Simulation summary

* SnInAg9Sb [P4mm, tetragonal], neutral Ag-site vacancy (V_Ag) (next to 8 Ag and 4 Sb), supercell of 24 atoms: DFT (PBE) density of states within about 0.4 eV of the Fermi level 0.364 states/eV per atom
* baddeleyite-type NbNO [P2_1/c, monoclinic]: DFT (PBEsol) energy of formation -1.92 eV/atom